Computed values

compound  space group  case  functional  remark  formation energy [eV/atom]  measured
TiTe2  P63/mmc  -  vdW-DF2  -  -0.57  TiTe2 (P-3m1): formation enthalpy -50.9 kcal/mol
Sc2Se2Te  Immm  -  DFT-PBEsol  -  -1.54  -
ZrTiAs2  R-3m  -  hybrid DFT (HSE06)  doubtful: it includes the strain energy of another functional's geometry  -1.09  -
BaPtZn  P63/mmc  -  DFT-PBEsol  -  -0.61  -
LiSiNO  R3m  -  SevenNet-l3i5 (machine-learned potential)  -  -1.77  -
Cu2ScAlO4  R-3m  superlattice, 2/2 stacking  WC  doubtful: it includes the strain energy of another functional's geometry  -2.25  -
HfNbSi  Ima2  -  hybrid DFT (HSE06)  -  -0.75  -
Co2CuAl3  Cmmm  -  PET-OMat-S (machine-learned potential)  -  -0.46  -
CsSnI3  I4/mcm  -  DFT (LDA)  -  -1.27  -
Sn3N4  Pnma  -  MS-B86bl  doubtful: it includes the strain energy of another functional's geometry  0.50  -
Cu2InAlSe4  I-4  -  PET-MAD-S 1.6 (machine-learned potential)  -  -0.65  -
PdCuPO  P4/nmm  -  RPA@r²SCAN  -  -0.24  -